We ran rev-vdW-DF2 on Al(CH3CH(CH2)CH3)3 adsorbed on Al/Sc-terminated Al3Sc(111) precovered with 3.4 N(CH3)2 per nm² (A = 2.03 nm²) and found that its net atoms-in-molecules (AIM) charge of the adsorbate is -0.01 e, its change in work function due to adsorption is 0.01 eV and its highest unscaled harmonic adsorbate frequency ω_max is 3011 cm⁻¹. We ran rev-vdW-DF2 on an ordered monolayer of the alkyne C14H26 (R-C≡CH → RCC* + ½ H2, R = dodecyl) on bare Al(111) (4.15 molecules per nm², 2 per cell) and found that its gauche defect count of the molecular tails is 0 per cell, its mean number of surface anchoring bonds is 2 per molecule and its average distance from the adsorbate's C to the surface Al atoms it is bonded to is 2.17 Å.